Computed values

crystal, space group, case, functional, mean atomic volume [Å³ per atom]
CuV2O6, P-1, +1% uniaxial strain along [001], MACE-MPA-0+D3(BJ) (machine-learned potential), 12
CdGa₄Sb₄Se, "R3m, no. 160", -, N12, 29